First-principles data

At the r2SCAN level, MoTcO6 [Fm-3m] shows a ΔEf of -1.70 eV per atom.
According to PBEsol, V_O⁰ in monoclinic NbO₅Sb [P2₁/c, No. 14] has a change in total cell magnetization due to one vacancy of 0.00 μ_B.
Experiment gives GeO2 (rutile, P42/mnm) an optical gap of 5.35 eV (direct-allowed transition). According to HSE06, GeO2 [C2/m] has a calculated energy band gap of 3.79 eV.
At the r2SCAN level, tetragonal Nb₄O₅ [P4₂/nmc, No. 137] shows a formation energy ΔEcp relative to the most competing phases of 14 meV atom⁻¹.
At the r²SCAN, from the Fermi surface level, trigonal Au₂N₂Ti₃ [P3̄m1, No. 164] shows a ⟨ωp⟩ of 2.70 eV.
According to r2SCAN, monoclinic Pt₂SnTe₃ [C2/m, No. 12] has a volume per atom of 25.5 Å³ per atom.
According to r²SCAN+rVV10, Mg3Be4Te7 [P21] has a ΔEf of -0.67 eV per atom.
According to r²SCAN+rVV10, cubic BiCa₃I₃ [Pm3̄m, No. 221] has a mass per unit volume of 4.57 g cm⁻³, a formation energy ΔEcp relative to the most competing phases of 10 meV atom⁻¹ and an atomization energy per atom of 3.52 eV per atom.
At the PBEsol level, the (105) face of tetragonal AlRe₄Ta₃ [I4/mmm, No. 139] shows a WF of 4.12 eV.
At the r2SCAN level, LiLa2O2 [I4/mmm] shows a volume per atom of 23.9 Å³ per atom.
According to r²SCAN+rVV10, KSnCl3 [P212121] has a mass per unit volume of 3.01 g cm⁻³ and an atomization energy per atom of 3.33 eV per atom.
According to r2SCAN, Y9Pt6Ga27H [Imm2] (no spin) has a ΔEf of -0.72 eV per atom.
At the r²SCAN+rVV10, averaged at 300 K level, trigonal O₉Pb₃TiZr₂ [P3m1, No. 156] shows a mean hole effective mass mh* of 0.77 m_e.
According to r²SCAN+rVV10, tetragonal Al₃KLiPt₃Zn₂ [P4/nmm, No. 129] has a K0 of 44 GPa.
At the r2SCAN level, orthorhombic AsO₄Y [Cmcm, No. 63] shows a net magnetization of 0.00 Bohr magnetons per atom.
At the r2SCAN level, monoclinic GaIr₂Pt₄Th₂ [C2/m, No. 12] shows a ΔEf of -0.98 eV per atom.
Experiment gives As2Se3 (P21/c) a band gap of 2.1 eV (crystalline). According to GW (G₀W₀@r²SCAN), monoclinic As₂Se₃ (start: r²SCAN) has a calculated energy band gap of 2.17 eV.
At the r²SCAN+rVV10 level, monoclinic GaTe₄Y₅ [C2/m, No. 12] shows a volume per atom of 28.5 Å³ per atom.
At the r²SCAN+rVV10 level, V_Bi⁰ in rhombohedral Bi₂Se₆Sn₃ [R3̄m, No. 166] shows a change in total cell magnetization due to one vacancy of 0.00 μ_B.
According to vdW-DF3-opt2, Si15AsSe16S16 [P1] has a net magnetization of 0.00 Bohr magnetons per atom.
At the r2SCAN level, cubic AlFe₂Ti [Fm3̄m, No. 225] shows a mass per unit volume of 6.39 g cm⁻³, a formation energy ΔEcp relative to the most competing phases of 45 meV atom⁻¹ and an electronic DOS g(EF) of 0.78 per eV per atom.
At the r2SCAN level, monoclinic BGe₁₅Nb₃₁W [Cm, No. 8] shows a ΔEf of -0.48 eV per atom.
According to r²SCAN+rVV10, monoclinic Ba₅BiI₅ [C2/m, No. 12] has a net magnetization of 0.00 Bohr magnetons per atom.
According to r²SCAN+rVV10, rhombohedral IMgSbTe₂ [R3̄m, No. 166] has a net magnetization of 0.00 Bohr magnetons per atom.